First-principles data

[HSE] Zn₃In₃AsP₂Te₃ (Cm): mass density = 5.287 g/cm³, average nearest-neighbor distance = 2.499 Å, unit cell dimension a = 7.403 Å, b-axis length = 12.82 Å, unit-cell edge length c = 7.437 Å, conventional-cell β = 109.4 deg
[rVV10] Sn₂SSe (Pmn2₁): E_f = -0.5 eV per atom
[PET-OMAD-S (machine-learned potential)] Zr2Ti2SiGe (Imma): vt (polycrystal) = 3.060 km s⁻¹, θD from elastic constants = 392.4 K
[GGA-PBEsol] LaZnGa (Ima2): softest optical mode frequency at q = 0 (negative if unstable) = 65.50 cm⁻¹, e-ph coupling constant = 0.273, electron mean free path at 300 K = 6.863 nm
[HSE] ScAg3As2O8 (C2/m), at 6 GPa: calculated smallest direct gap = 2.929 eV
[HSE] MnCo₅Ni₂ (I4/mmm): E_f = -0.2 eV per atom
[PET-OMat-S (machine-learned potential)] LiTaPtZn (F-43m): longitudinal sound speed in the polycrystalline material = 4.444 km s⁻¹, vt (polycrystal) = 2.315 km s⁻¹, θD from elastic constants = 314.6 K
[HSE] Li₂HfP₂ (P-3m1): arithmetic mean of the Voigt and Reuss shear moduli = 57.09 GPa, VRH Young's modulus = 135.5 GPa, elastic modulus C11 = 161.5 GPa, elastic modulus C12 = 38.87 GPa, elastic modulus C13 = 33.49 GPa, elastic modulus C33 = 121.5 GPa
[HSE12s] MoRuIrO₆ (P3m1), ε_biax = +1% in the (0001) plane, all other strains zero: D(E) averaged from about 0.2 eV below to about 0.2 eV above EF = 0.166 states/eV per atom, DOS spin polarization near EF = 29.96 %, largest local magnetic moment (spin contribution) = 1.414 Bohr magnetons, E(ε) − E(0) = 4.680 meV atom⁻¹, avg. in-plane stress (+ = tension) = 7.776 GPa
[DFT-LDA] CaInO₂I (C2/m): bulk modulus K = 63 GPa
[HSE] SnGe3O8 (Immm) (remark: doubtful: it includes the strain energy of another functional's geometry): ΔH_mix relative to GeO₂ (P42/mnm) and SnO₂ (P42/mnm) = 42.10 meV atom⁻¹
[PET-OMAD-S (machine-learned potential)] ScAlN2 (P3m1), -0.8% biaxial strain in the (0001) plane: atomic volume = 12 Å³/atom
[MACE-MPA-0 (machine-learned potential)] LaZnPN (R3m) (remark: doubtful: it relaxed to a cell whose proportions differ from the given one's by over 8%): bulk modulus K = 51 GPa
[mTASK] MnHfSb₂ (P-3m1): D(E) averaged from about 0.4 eV below to about 0.4 eV above EF = 0.265 states/eV per atom, DOS spin polarization near EF = -7.51 %, largest local magnetic moment (spin contribution) = 4.356 Bohr magnetons
[GGA-PBEsol] LiSc₂In (Cmcm) (remark: doubtful): e-ph coupling constant = 0.184, electron mean free path at 300 K = 4.710 nm
[GGA-PBEsol] MgInGa₄S₈ (F-43m), -3% uniaxial strain parallel to [111]: D(E) averaged from about 0.4 eV below to about 0.4 eV above EF = 0.177 states/eV per atom, E(ε) − E(0) = 4.766 meV atom⁻¹, tension-positive uniaxial stress = -2.497 GPa
[GGA-PBEsol] beta-Cu2HgI4 (I-42m), +3% uniaxial strain along [001]: softest optical mode frequency at q = 0 (negative if unstable) = 38.26 cm⁻¹
[r2SCAN+D4] BaSrAl2Ga2O8 (P-3) (remark: doubtful: the cell and its end members may not have kept one structure): ΔH_mix relative to BaSrAl₄O₈ (P-31m) and BaSrGa₄O₈ (P-31m) = 0.473 meV atom⁻¹
[GGA-PBEsol] Sc₃GaN (P6₃/mmc) (remark: without LO-TO splitting): top zone-centre optical mode = 713 cm⁻¹
[GGA-PBEsol] In₂Ga₃AsP₄ (R3m) (remark: doubtful: the gap is so narrow that the bands may be inverted): effective mass of electrons = 0.05 m_e
[PBEsol+DMFT] CoAgSn2 (P-3m1): long-time d-shell moment in the paramagnet (maximum over sites) = 0.205 Bohr magnetons, largest instantaneous d-electron local moment = 1.378 Bohr magnetons, mass enhancement m*/m = 1.279
[DFT-LDA] MgPo (F-43m) (remark: doubtful): ε∞ (isotropic average) = 7.132, direction-averaged n(0) = 2.671
[HSE] Ti₂CuPtGa₂ (P-6m2): D(E) averaged from about 0.2 eV below to about 0.2 eV above EF = 0.526 states/eV per atom
[SevenNet-0 (machine-learned potential)] RbBaBO3 (C2/m): softest optical mode frequency at q = 0 (negative if unstable) = -77.98 cm⁻¹